Computed values

DFT (r2SCAN) predicts that Ca<sub>4</sub>SnP (space group P4/mmm) has a DOS within ~0.2 eV of E<sub>F</sub> of 0.387 states/eV per atom, an orientationally averaged unscreened plasma frequency of 2.439 eV, an ω<sub>p</sub> (basal plane) of 2.223 eV, a bare c-axis plasma frequency ω<sub>p</sub>,c of 2.824 eV, an orientationally averaged ρλ figure of merit of 35.12 10⁻¹⁶ Ω m² and an ab-plane ρ × λ of 40.91 10⁻¹⁶ Ω m².
DFT (r2SCAN) gives CdIn<sub>2</sub>SiAs<sub>3</sub>P (space group Cm) a formation energy per atom of -0.30 eV per atom.
MS0 gives wurtzite SiGe (space group P63mc) a volume of 21.1 Å³ per atom.
HSE06+BSE gives LiH<sub>3</sub>S<sub>2</sub> (space group C2/m) an E<sub>b</sub>^exc of the direct-exciton ground state of 1.026 eV, an excitation energy of the lowest-lying bright excitonic state of 4.239 eV and a n<sub>BSE</sub>(589 nm) of 2.010.
hybrid DFT (HSE06) predicts that YZnNiGe<sub>2</sub> (space group I-4m2) has a lowest zone-center optical phonon frequency (negative if imaginary) of 66.89 cm⁻¹.
r2SCAN+D3(BJ) predicts that ordered W<sub>0.5</sub>Mo<sub>0.5</sub>S<sub>2</sub> (space group P-6m2) (+3% isotropic strain within the (0001) plane) has a cell length a of 3.264 Å, a unit cell dimension c of 12.23 Å, a volumetric mass density of 6.006 g/cm^3, a mean NN distance of 2.426 Å, a min. S–1NN distance of 2.424 Å and a longest center-to-vertex distance in the S coordination polyhedron of 2.427 Å.
mBJ predicts that MgIn<sub>2</sub>S<sub>2</sub>Te<sub>2</sub> (space group C2) has an electron effective mass of 0.30 m_0.
GW (G₀W₀@r2SCAN) gives GaAl<sub>2</sub>P<sub>2</sub>Sb (space group Imm2) a calculated E<sub>g</sub> (direct) of 1.679 eV.
rev-vdW-DF2 gives ScZrV<sub>2</sub>Bi<sub>2</sub> (space group I4mm) a calculated energy gap of 0.00 eV.
MACE-MPA-0 (machine-learned potential) predicts that LaHgSbO (space group P4/nmm) has a Hill-averaged shear modulus G<sub>H</sub> of 13.36 GPa, a VRH-averaged elastic modulus E of 37.38 GPa, an elastic stiffness coefficient c<sub>11</sub> of 84.10 GPa, an elastic stiffness coefficient c<sub>12</sub> of 75.16 GPa, an elastic stiffness coefficient c<sub>13</sub> of 46.60 GPa and an elastic stiffness coefficient c<sub>33</sub> of 68.88 GPa.
DFT (LDA) gives Hg<sub>2</sub>ZnSe<sub>3</sub> (space group P3m1) (8 GPa) (remark: without LO-TO splitting) a highest-frequency Γ mode without LO–TO splitting of 267 cm⁻¹.
HISS predicts that RbYSTe (space group R3m) (on the lattice of CsYSTe) has a calculated E<sub>g</sub> (direct) of 2.784 eV.
DFT (r2SCAN) predicts that LuCuSn (space group P63/mmc) has a formation energy per atom of -0.54 eV per atom.
SevenNet-0 (machine-learned potential) predicts that ordered In<sub>0.6</sub>Al<sub>0.4</sub>As<sub>0.2</sub>Sb<sub>0.8</sub> (space group R3m) (remark: without LO-TO splitting) has a highest-frequency Γ mode without LO–TO splitting of 299 cm⁻¹.
DFT (r2SCAN) gives HfZr<sub>4</sub>Zn (space group P4/mmm) a DOS within ~0.2 eV of E<sub>F</sub> of 1.219 states/eV per atom, an orientationally averaged unscreened plasma frequency of 4.305 eV, an ω<sub>p</sub> (basal plane) of 4.822 eV, a bare c-axis plasma frequency ω<sub>p</sub>,c of 3.019 eV, an orientationally averaged ρλ figure of merit of 9.693 10⁻¹⁶ Ω m² and an ab-plane ρ × λ of 7.736 10⁻¹⁶ Ω m².
DFT (r2SCAN) predicts that silicon carbide (space group C2/m) has an average distance between C and its 4 nearest neighbours of 1.801 Å.